## F diffusion along the Σ11 (113)[1-10] symmetric tilt grain boundary in bcc Mo
r2SCAN meta-GGA results
remark: this method missed its lab check
segregation energy, E_seg, with respect to the most stable bulk site in Mo (negative for attraction): -2.74 eV